When the band of the antisymmetric Hf-Cl stretch of Cl bonded to Hf (2 modes per cell) at the reacting site after the step O-H* + HfCl4 → O-HfCl3* + HCl on α-quartz SiO2(0001) with a geminal silanol density of 9.7 nm⁻² (in-plane cell area of 1.4 nm²) is calculated with rev-vdW-DF2 (remark: the product may have lower forms), the average interatomic distance in the bonds that stretch is 2.351 Å.